Simulation summary

formula	symmetry	method	remark	⟨ε∞⟩	orientationally averaged refractive index in the long-wavelength limit
SrZrO2	R3m	PBEsol	doubtful	17.18	4.145
Ba3NBi	P63/mmc	PBE	doubtful	11.71	3.422